* amorphous SiO2 film surface with an areal OH density of 4.1/nm², H2 adsorbed on a full inhibitor layer of (diethylamino)trimethylsilane (bound by SiMe3(NEt2) + H* → SiC3H9* + C4H11N; 2.8 per nm²), 1.45 nm² surface unit cell: transition-state theory on r2SCAN+rVV10 (remark: this method missed its lab check on layers' densities and losses; one patch of a glass that a learned potential made; the slab has a lower form) log10 of the prefactor of molecular desorption in s⁻¹ (250 °C) 11.1, log10 of the rate constant of molecular desorption in s⁻¹ (150 °C) 11.9, log10 of the rate constant of molecular desorption in s⁻¹ (250 °C) 11.8, log10 of the rate constant of molecular desorption in s⁻¹ (350 °C) 11.7, log10 of the rate constant of molecular desorption in s⁻¹ (450 °C) 11.6
* Si(100)-(2×1), with one H on each dimer atom, carrying the product of MoO2Br2 → MoOBr2(H)* + O* (with what it took from the surface in brackets), H2 adsorbed, 1.18 nm² surface unit cell: transition-state theory on r2SCAN+rVV10 (remark: not checked against measurements) log10 of the prefactor of molecular desorption in s⁻¹ (250 °C) 12.1, log10 of the rate constant of molecular desorption in s⁻¹ (150 °C) 12.6, log10 of the rate constant of molecular desorption in s⁻¹ (250 °C) 12.5, log10 of the rate constant of molecular desorption in s⁻¹ (350 °C) 12.4, log10 of the rate constant of molecular desorption in s⁻¹ (450 °C) 12.4